Relaxed structures from a DFT study of the etch step (*NH)3SiF + HF(g) + NH3(g) → (*NH)2SiF2 + *NH2 + NH3(g) (HF breaking the Si-N back bond, with NH3 as the proton's relay; NH in place of three of the site's O neighbours) on α-cristobalite SiO2(101) with 4.9 single silanols per nm²

They can include metastable forms and reference structures, such as a clean host or a free molecule. Learned potentials proposed many of the starting structures, and made any amorphous part.

A slab (F2H22N4O60Si32), relaxed in r2SCAN+rVV10 with the first 40 atoms held:
120
Lattice="12.8567 0 0 -2.0524 12.6918 0 0 0 25" pbc="T T F"
H 7.08 2.814 6
H 3.353 5.987 6
H -0.375 9.16 6
H 8.755 12.333 6
H 1.73 0.184 6.474
H 10.859 3.357 6.474
H 7.132 6.53 6.474
H 3.405 9.703 6.474
O 5.86 1.102 7.332
O 2.133 4.275 7.332
O 11.262 7.448 7.332
O 7.535 10.621 7.332
Si 6.589 2.542 7.355
Si 2.862 5.715 7.355
Si -0.866 8.888 7.355
Si 8.264 12.061 7.355
Si 2.254 0.295 7.843
O 9.267 0.518 7.774
Si 11.383 3.467 7.843
O 5.539 3.691 7.774
Si 7.656 6.64 7.843
O 1.812 6.864 7.774
Si 3.929 9.813 7.843
O 10.941 10.037 7.774
O 0 2.816 7.898
O 9.129 5.989 7.898
O 5.402 9.162 7.898
O 1.675 12.335 7.898
Si 5.232 0.017 8.345
O 2.383 1.84 8.29
Si 1.505 3.19 8.345
O 11.512 5.013 8.29
Si 10.634 6.363 8.345
O 7.785 8.186 8.29
Si 6.907 9.536 8.345
O 4.058 11.358 8.29
O 7.806 2.577 8.414
O 4.078 5.75 8.414
O 0.351 8.923 8.414
O 9.481 12.096 8.414
Si 10.775 11.239 8.845
Si 9.106 1.717 8.854
O 10.408 2.675 8.863
Si 5.378 4.891 8.856
O 6.68 5.846 8.863
Si 1.649 8.063 8.852
O 2.951 9.027 8.873
O -0.771 12.186 8.866
O 5.208 0.613 9.849
O 1.563 3.908 9.782
O 10.676 7.017 9.818
O 6.92 10.155 9.833
O 1.465 7.468 10.343
O 10.522 10.675 10.334
O 8.943 1.135 10.356
O 5.209 4.303 10.357
O 0.356 2.128 11.208
Si 0.966 3.623 11.241
O 9.216 5.364 11.22
Si 10.02 6.767 11.264
O 5.619 8.389 11.26
Si 6.283 9.876 11.293
H 4.173 10.779 11.346
Si 4.622 0.454 11.353
O 1.885 11.672 11.445
O -0.154 4.73 11.601
O 9.021 7.979 11.623
O 3.533 1.615 11.657
N 5.09 11.008 11.715
Si 9.576 1.355 11.834
Si -1.734 10.831 11.826
Si 5.735 4.458 11.884
Si 1.974 7.64 11.87
O -0.278 10.138 11.864
O 11.087 0.807 11.982
O 7.219 3.848 12.082
O 3.456 7.033 12.062
O 9.659 2.941 12.164
O -1.51 12.378 12.24
Si 12.628 1.105 12.322
O 2.152 3.768 12.326
Si 8.758 4.268 12.328
O 5.825 6.005 12.32
O 2.085 9.198 12.28
O 11.189 6.75 12.385
Si 4.997 7.389 12.38
O 7.484 9.988 12.379
Si 1.196 10.548 12.396
N 5.863 0.604 12.513
Si -0.358 5.869 12.738
Si 3.351 2.782 12.783
O 0.934 6.839 12.822
Si 8.797 9.121 12.75
O 10.091 10.092 12.836
Si 5.142 12.293 12.822
N 8.654 0.455 12.941
O 4.744 3.617 12.853
H 5.905 1.497 12.992
H 9.186 0.209 13.768
O -0.047 1.782 13.792
O 8.96 4.909 13.814
O 5.112 8.056 13.859
O 1.141 10.972 13.944
H 0.871 1.823 14.117
H 9.869 4.895 14.143
O 2.87 2.195 14.201
O -0.71 5.156 14.162
H 6.01 8.216 14.175
O 8.446 8.426 14.183
H -0.33 4.283 14.314
H 8.811 7.551 14.347
F 5.039 11.679 14.322
H 1.346 11.865 14.322
H 3.367 1.477 14.683
F 3.984 0.241 15.332
H 2.389 10.186 15.527
H 3.922 10.808 15.512
H 2.581 11.843 15.825
N 3.024 10.831 15.997
H 3.133 10.589 16.974

A slab (F2H22N4O60Si32), relaxed in r2SCAN+rVV10 with the first 40 atoms held:
120
Lattice="12.8567 0 0 -2.0524 12.6918 0 0 0 25" pbc="T T F"
H 7.08 2.814 6
H 3.353 5.987 6
H -0.375 9.16 6
H 8.755 12.333 6
H 1.73 0.184 6.474
H 10.859 3.357 6.474
H 7.132 6.53 6.474
H 3.405 9.703 6.474
O 5.86 1.102 7.332
O 2.133 4.275 7.332
O 11.262 7.448 7.332
O 7.535 10.621 7.332
Si 6.589 2.542 7.355
Si 2.862 5.715 7.355
Si -0.866 8.888 7.355
Si 8.264 12.061 7.355
Si 2.254 0.295 7.843
O 9.267 0.518 7.774
Si 11.383 3.467 7.843
O 5.539 3.691 7.774
Si 7.656 6.64 7.843
O 1.812 6.864 7.774
Si 3.929 9.813 7.843
O 10.941 10.037 7.774
O 0 2.816 7.898
O 9.129 5.989 7.898
O 5.402 9.162 7.898
O 1.675 12.335 7.898
Si 5.232 0.017 8.345
O 2.383 1.84 8.29
Si 1.505 3.19 8.345
O 11.512 5.013 8.29
Si 10.634 6.363 8.345
O 7.785 8.186 8.29
Si 6.907 9.536 8.345
O 4.058 11.358 8.29
O 7.806 2.577 8.414
O 4.078 5.75 8.414
O 0.351 8.923 8.414
O 9.481 12.096 8.414
Si 10.778 11.237 8.85
Si 9.105 1.715 8.853
O 10.405 2.674 8.865
Si 5.377 4.893 8.85
O 6.682 5.842 8.866
Si 1.648 8.066 8.852
O 2.955 9.025 8.871
O -0.775 12.192 8.86
O 1.546 3.899 9.787
O 10.626 6.992 9.833
O 6.97 10.157 9.823
O 5.242 0.622 9.85
O 8.923 1.12 10.349
O 10.571 10.659 10.339
O 5.185 4.312 10.351
O 1.445 7.506 10.351
O 0.194 2.212 11.215
Si 0.902 3.664 11.238
O 5.621 8.385 11.207
H 4.198 10.814 11.152
Si 4.549 0.437 11.304
Si 10 6.831 11.31
Si 6.294 9.868 11.257
O 1.73 11.69 11.283
O 9.174 5.435 11.374
O 3.496 1.639 11.604
O -0.153 4.835 11.579
O 9.023 8.069 11.643
N 5.086 11.004 11.603
Si 9.502 1.351 11.846
Si 5.685 4.475 11.878
Si 1.961 7.713 11.873
Si -1.747 10.882 11.851
O 3.443 7.091 12.03
O -0.314 10.17 12.035
O 11.001 0.794 12.06
O 9.581 2.943 12.141
O 7.157 3.846 12.112
O -1.538 12.453 12.167
Si 12.552 1.141 12.328
O 2.086 3.751 12.333
O 5.782 6.015 12.334
Si 4.99 7.417 12.347
O 2.091 9.277 12.268
Si 8.698 4.27 12.384
O 11.196 6.833 12.396
O 7.432 10.006 12.396
Si 1.194 10.629 12.4
N 5.716 0.474 12.542
Si -0.356 5.948 12.746
Si 3.305 2.778 12.752
O 0.938 6.916 12.839
Si 8.784 9.195 12.795
Si 5.051 12.222 12.776
O 4.686 3.649 12.858
O 10.035 10.213 12.853
N 8.533 0.476 12.964
H 5.274 0.644 13.458
H 9.141 0.048 13.657
O -0.089 1.785 13.807
O 5.25 8.05 13.825
O 8.793 4.726 13.942
O 1.215 11.224 13.891
H 4.869 8.908 14.036
H 0.824 1.767 14.142
O 2.872 2.16 14.175
H 6.288 2.989 14.237
O -0.699 5.212 14.155
F 4.95 11.549 14.233
H -0.306 4.347 14.314
H 9.652 5.034 14.259
O 8.604 8.54 14.262
H 1.853 11.833 14.292
H 7.428 1.805 14.361
H 7.729 8.19 14.458
H 3.523 1.563 14.64
N 6.674 2.286 14.869
F 4.734 0.714 15.077
H 5.858 1.577 15.099
H 7.053 2.746 15.691

A slab (F2H22N4O60Si32), relaxed in r2SCAN+rVV10 with the first 40 atoms held:
120
Lattice="12.8567 0 0 -2.0524 12.6918 0 0 0 25" pbc="T T F"
H 7.08 2.814 6
H 3.353 5.987 6
H -0.375 9.16 6
H 8.755 12.333 6
H 1.73 0.184 6.474
H 10.859 3.357 6.474
H 7.132 6.53 6.474
H 3.405 9.703 6.474
O 5.86 1.102 7.332
O 2.133 4.275 7.332
O 11.262 7.448 7.332
O 7.535 10.621 7.332
Si 6.589 2.542 7.355
Si 2.862 5.715 7.355
Si -0.866 8.888 7.355
Si 8.264 12.061 7.355
Si 2.254 0.295 7.843
O 9.267 0.518 7.774
Si 11.383 3.467 7.843
O 5.539 3.691 7.774
Si 7.656 6.64 7.843
O 1.812 6.864 7.774
Si 3.929 9.813 7.843
O 10.941 10.037 7.774
O 0 2.816 7.898
O 9.129 5.989 7.898
O 5.402 9.162 7.898
O 1.675 12.335 7.898
Si 5.232 0.017 8.345
O 2.383 1.84 8.29
Si 1.505 3.19 8.345
O 11.512 5.013 8.29
Si 10.634 6.363 8.345
O 7.785 8.186 8.29
Si 6.907 9.536 8.345
O 4.058 11.358 8.29
O 7.806 2.577 8.414
O 4.078 5.75 8.414
O 0.351 8.923 8.414
O 9.481 12.096 8.414
Si 10.774 11.238 8.846
Si 9.106 1.718 8.853
O 10.408 2.675 8.863
Si 5.378 4.89 8.856
O 6.68 5.846 8.862
Si 1.649 8.063 8.85
O 2.951 9.027 8.872
O -0.773 12.186 8.865
O 1.554 3.902 9.786
O 10.671 7.017 9.819
O 6.938 10.153 9.831
O 5.222 0.603 9.861
O 1.46 7.471 10.341
O 10.514 10.668 10.331
O 8.937 1.137 10.354
O 5.204 4.303 10.354
O 0.298 2.146 11.209
Si 0.931 3.632 11.238
O 9.206 5.368 11.22
O 5.582 8.401 11.235
Si 4.561 0.44 11.334
Si 10.004 6.774 11.261
Si 6.266 9.878 11.274
H 4.161 10.78 11.299
O 1.735 11.691 11.335
O 3.503 1.63 11.646
O -0.171 4.762 11.585
O 9.001 7.988 11.61
N 5.079 11.029 11.654
Si 9.542 1.358 11.843
Si 11.078 10.832 11.835
Si 5.717 4.469 11.885
Si 1.954 7.666 11.869
O -0.34 10.108 11.924
O 11.051 0.807 12.017
O 7.2 3.869 12.092
O 3.432 7.059 12.085
O 9.633 2.945 12.175
O -1.54 12.384 12.226
Si 12.596 1.11 12.327
O 2.104 3.766 12.339
Si 8.74 4.278 12.333
O 5.807 6.023 12.303
O 2.059 9.233 12.254
O 11.165 6.767 12.391
Si 4.981 7.406 12.371
O 7.437 9.973 12.39
Si 1.148 10.572 12.355
N 5.743 0.499 12.559
Si -0.375 5.891 12.732
Si 8.759 9.114 12.749
Si 3.329 2.801 12.77
O 4.698 3.663 12.85
O 0.909 6.873 12.822
O 10.03 10.114 12.841
Si 5.096 12.275 12.802
N 8.598 0.457 12.927
H 5.449 0.971 13.409
H 9.093 0.255 13.787
O -0.053 1.778 13.798
O 8.951 4.93 13.815
O 5.12 8.084 13.845
O 1.15 11.061 13.891
H 0.869 1.817 14.11
H 9.861 4.912 14.14
H 6.025 8.236 14.148
O 2.868 2.195 14.193
O -0.715 5.17 14.154
O 8.422 8.397 14.173
H 1.471 11.94 14.21
H -0.321 4.304 14.308
H 8.759 7.505 14.305
F 5.018 11.646 14.296
H 3.419 1.513 14.659
F 4.265 0.316 15.157
H 2.29 10.236 15.421
H 3.9 10.625 15.461
H 2.716 11.829 15.726
N 3 10.779 15.916
H 3.039 10.533 16.897

A slab (F2H22N4O60Si32), relaxed in r2SCAN+rVV10 with the first 40 atoms held:
120
Lattice="12.8567 0 0 -2.0524 12.6918 0 0 0 25" pbc="T T F"
H 7.08 2.814 6
H 3.353 5.987 6
H -0.375 9.16 6
H 8.755 12.333 6
H 1.73 0.184 6.474
H 10.859 3.357 6.474
H 7.132 6.53 6.474
H 3.405 9.703 6.474
O 5.86 1.102 7.332
O 2.133 4.275 7.332
O 11.262 7.448 7.332
O 7.535 10.621 7.332
Si 6.589 2.542 7.355
Si 2.862 5.715 7.355
Si -0.866 8.888 7.355
Si 8.264 12.061 7.355
Si 2.254 0.295 7.843
O 9.267 0.518 7.774
Si 11.383 3.467 7.843
O 5.539 3.691 7.774
Si 7.656 6.64 7.843
O 1.812 6.864 7.774
Si 3.929 9.813 7.843
O 10.941 10.037 7.774
O 0 2.816 7.898
O 9.129 5.989 7.898
O 5.402 9.162 7.898
O 1.675 12.335 7.898
Si 5.232 0.017 8.345
O 2.383 1.84 8.29
Si 1.505 3.19 8.345
O 11.512 5.013 8.29
Si 10.634 6.363 8.345
O 7.785 8.186 8.29
Si 6.907 9.536 8.345
O 4.058 11.358 8.29
O 7.806 2.577 8.414
O 4.078 5.75 8.414
O 0.351 8.923 8.414
O 9.481 12.096 8.414
Si 1.648 8.065 8.848
Si 10.777 11.238 8.844
Si 9.105 1.716 8.853
O 10.405 2.675 8.865
Si 5.378 4.892 8.853
O 6.683 5.844 8.864
O 2.953 9.025 8.873
O -0.774 12.189 8.863
O 1.549 3.891 9.791
O 10.638 6.999 9.83
O 6.953 10.164 9.823
O 5.241 0.613 9.855
O 8.933 1.119 10.349
O 1.443 7.486 10.341
O 10.551 10.648 10.326
O 5.192 4.316 10.352
O 0.214 2.167 11.198
Si 0.908 3.626 11.238
O 5.627 8.369 11.193
H 4.17 10.751 11.234
Si 4.578 0.433 11.329
O 9.227 5.378 11.327
Si 10.015 6.795 11.302
Si 6.289 9.857 11.261
O 1.771 11.67 11.285
O 3.506 1.615 11.63
O -0.162 4.784 11.585
O 9.016 8.009 11.658
N 5.068 10.966 11.654
Si 9.518 1.312 11.848
Si -1.744 10.846 11.827
Si 5.698 4.461 11.883
Si 1.975 7.663 11.858
O 11.025 0.764 12.045
O 3.46 7.052 12.005
O -0.304 10.13 11.969
O 7.176 3.835 12.077
O 9.583 2.897 12.189
O -1.521 12.408 12.173
Si 12.575 1.104 12.318
O 2.072 3.706 12.349
O 5.813 6.005 12.338
Si 5.004 7.395 12.334
O 2.092 9.226 12.272
Si 1.204 10.584 12.342
Si 8.711 4.244 12.355
O 11.209 6.803 12.393
O 7.448 9.977 12.384
N 5.758 0.493 12.553
Si -0.349 5.908 12.741
Si 3.324 2.77 12.769
O 4.676 3.662 12.841
O 0.954 6.867 12.829
Si 8.791 9.156 12.79
O 10.06 10.157 12.84
Si 5.057 12.206 12.815
N 8.585 0.391 12.955
H 5.422 0.88 13.444
H 7.163 12.596 13.587
O -0.059 1.744 13.797
O 5.235 8.05 13.809
O 1.323 11.285 13.797
O 8.808 4.771 13.898
H 4.914 8.943 13.97
H 0.853 1.731 14.133
O 2.919 2.159 14.205
H 9.676 5.057 14.208
O -0.694 5.193 14.162
H -0.279 4.342 14.339
O 8.616 8.531 14.271
F 4.965 11.538 14.274
H 7.904 1.794 14.466
H 7.754 8.148 14.463
H 1.153 10.784 14.595
H 3.684 1.829 14.738
H 7.521 3.325 14.937
F 5.171 1.438 15.184
H 6.239 1.946 15.203
N 7.405 2.342 15.175
H 7.853 2.18 16.07

A slab (F2H22N4O60Si32), relaxed in r2SCAN+rVV10 with the first 40 atoms held:
120
Lattice="12.8567 0 0 -2.0524 12.6918 0 0 0 25" pbc="T T F"
H 7.08 2.814 6
H 3.353 5.987 6
H -0.375 9.16 6
H 8.755 12.333 6
H 1.73 0.184 6.474
H 10.859 3.357 6.474
H 7.132 6.53 6.474
H 3.405 9.703 6.474
O 5.86 1.102 7.332
O 2.133 4.275 7.332
O 11.262 7.448 7.332
O 7.535 10.621 7.332
Si 6.589 2.542 7.355
Si 2.862 5.715 7.355
Si -0.866 8.888 7.355
Si 8.264 12.061 7.355
Si 2.254 0.295 7.843
O 9.267 0.518 7.774
Si 11.383 3.467 7.843
O 5.539 3.691 7.774
Si 7.656 6.64 7.843
O 1.812 6.864 7.774
Si 3.929 9.813 7.843
O 10.941 10.037 7.774
O 0 2.816 7.898
O 9.129 5.989 7.898
O 5.402 9.162 7.898
O 1.675 12.335 7.898
Si 5.232 0.017 8.345
O 2.383 1.84 8.29
Si 1.505 3.19 8.345
O 11.512 5.013 8.29
Si 10.634 6.363 8.345
O 7.785 8.186 8.29
Si 6.907 9.536 8.345
O 4.058 11.358 8.29
O 7.806 2.577 8.414
O 4.078 5.75 8.414
O 0.351 8.923 8.414
O 9.481 12.096 8.414
Si 10.78 11.239 8.848
Si 9.106 1.715 8.854
O 10.406 2.674 8.865
Si 5.376 4.892 8.854
O 6.682 5.842 8.866
Si 1.648 8.065 8.853
O 2.953 9.025 8.872
O -0.772 12.193 8.863
O 5.197 0.647 9.825
O 1.571 3.914 9.779
O 10.642 6.986 9.834
O 6.933 10.161 9.83
O 10.589 10.667 10.341
O 8.935 1.12 10.353
O 5.196 4.317 10.363
O 1.448 7.498 10.35
O 0.323 2.158 11.192
Si 0.965 3.638 11.237
O 5.686 8.355 11.242
Si 4.669 0.466 11.343
Si 10.036 6.79 11.314
Si 6.334 9.851 11.3
H 4.216 10.76 11.313
O 9.21 5.394 11.357
O 2.029 11.66 11.512
O 3.548 1.598 11.644
O -0.132 4.757 11.605
O 9.061 8.021 11.67
Si 9.578 1.332 11.829
Si -1.659 10.861 11.831
N 5.112 10.939 11.755
Si 5.724 4.457 11.885
Si 2 7.649 11.866
O -0.191 10.199 11.916
O 11.088 0.785 11.969
O 3.488 7.023 11.965
O 9.639 2.92 12.145
O 7.194 3.794 12.069
O -1.468 12.423 12.202
Si 12.626 1.117 12.303
O 2.161 3.746 12.32
O 2.146 9.194 12.318
N 5.983 0.692 12.405
H 6.327 1.648 12.414
Si 8.732 4.233 12.375
O 5.832 5.985 12.37
O 11.243 6.784 12.389
Si 5.017 7.379 12.351
O 7.53 9.998 12.38
Si 1.286 10.566 12.474
Si 3.35 2.754 12.771
Si -0.322 5.888 12.756
O 0.989 6.835 12.832
Si 8.869 9.175 12.798
O 10.16 10.146 12.843
Si 5.149 12.268 12.815
O 4.746 3.602 12.869
N 8.668 0.433 12.965
H 9.272 0.05 13.685
O -0.071 1.79 13.778
O 5.199 8.01 13.839
O 8.798 4.717 13.922
H 4.78 8.855 14.029
O 1.199 11.053 13.992
H 0.832 1.787 14.136
O 2.886 2.16 14.194
O -0.668 5.173 14.174
H -0.328 4.282 14.311
H 9.654 5.006 14.26
O 8.69 8.562 14.283
F 4.913 11.704 14.3
H 1.741 11.748 14.413
H 7.83 8.18 14.486
H 3.415 1.434 14.625
H 5.951 2.751 14.597
H 7.124 1.629 14.889
F 4.413 0.414 15.215
H 5.368 1.148 15.231
N 6.24 2.002 15.227
H 6.386 2.397 16.149

A slab (FH18N3O60Si32), relaxed in r2SCAN+rVV10 with the first 40 atoms held:
114
Lattice="12.8567 0 0 -2.0524 12.6918 0 0 0 25" pbc="T T F"
H 7.08 2.814 6
H 3.353 5.987 6
H -0.375 9.16 6
H 8.755 12.333 6
H 1.73 0.184 6.474
H 10.859 3.357 6.474
H 7.132 6.53 6.474
H 3.405 9.703 6.474
O 5.86 1.102 7.332
O 2.133 4.275 7.332
O 11.262 7.448 7.332
O 7.535 10.621 7.332
Si 6.589 2.542 7.355
Si 2.862 5.715 7.355
Si -0.866 8.888 7.355
Si 8.264 12.061 7.355
Si 2.254 0.295 7.843
O 9.267 0.518 7.774
Si 11.383 3.467 7.843
O 5.539 3.691 7.774
Si 7.656 6.64 7.843
O 1.812 6.864 7.774
Si 3.929 9.813 7.843
O 10.941 10.037 7.774
O 0 2.816 7.898
O 9.129 5.989 7.898
O 5.402 9.162 7.898
O 1.675 12.335 7.898
Si 5.232 0.017 8.345
O 2.383 1.84 8.29
Si 1.505 3.19 8.345
O 11.512 5.013 8.29
Si 10.634 6.363 8.345
O 7.785 8.186 8.29
Si 6.907 9.536 8.345
O 4.058 11.358 8.29
O 7.806 2.577 8.414
O 4.078 5.75 8.414
O 0.351 8.923 8.414
O 9.481 12.096 8.414
Si 10.78 11.24 8.846
Si 9.102 1.714 8.858
O 10.407 2.67 8.864
Si 5.377 4.891 8.854
O 6.681 5.844 8.864
Si 1.648 8.065 8.852
O 2.954 9.025 8.873
O -0.771 12.191 8.864
O 5.251 0.639 9.83
O 1.568 3.887 9.796
O 10.641 6.998 9.828
O 6.93 10.15 9.834
O 10.581 10.674 10.342
O 8.907 1.12 10.353
O 5.183 4.314 10.355
O 1.435 7.513 10.355
O 0.238 2.157 11.185
Si 0.927 3.616 11.242
O 5.634 8.349 11.23
H 4.209 10.802 11.203
Si 4.616 0.418 11.298
O 9.211 5.372 11.307
Si 10.012 6.779 11.299
Si 6.297 9.84 11.29
O 1.92 11.614 11.309
O 3.492 1.557 11.557
O -0.139 4.766 11.599
O 9.027 8.004 11.657
N 5.078 10.955 11.705
Si 9.506 1.329 11.847
Si -1.728 10.878 11.849
Si 5.701 4.433 11.885
Si 1.971 7.65 11.876
O 11.015 0.764 11.987
O 3.452 7.029 11.993
O -0.259 10.219 11.992
O 7.182 3.815 12.054
O 9.612 2.915 12.171
O -1.529 12.437 12.229
Si 12.543 1.125 12.307
O 2.105 9.203 12.334
O 2.101 3.67 12.36
Si 8.714 4.244 12.365
O 5.772 5.963 12.379
O 11.213 6.782 12.382
Si 4.991 7.371 12.357
O 7.464 9.951 12.402
Si 1.258 10.58 12.38
N 5.802 0.556 12.511
Si 3.331 2.688 12.713
O 4.701 3.546 12.814
Si -0.353 5.888 12.754
O 0.949 6.85 12.839
Si 8.819 9.144 12.799
O 10.084 10.153 12.838
Si 5.082 12.232 12.83
H 5.955 1.5 12.854
N 8.57 0.438 12.959
H 9.083 0.245 13.812
O -0.152 1.816 13.776
O 5.192 8.015 13.836
O 8.807 4.806 13.881
O 1.313 11.262 13.861
H 4.969 8.941 13.971
H 0.741 1.783 14.15
O 2.926 1.967 14.119
H 9.679 5.028 14.226
O -0.693 5.164 14.167
H 3.256 1.072 14.258
H -0.402 4.253 14.281
O 8.693 8.519 14.282
F 4.897 11.57 14.287
H 2.098 11.101 14.391
H 7.907 8.001 14.478
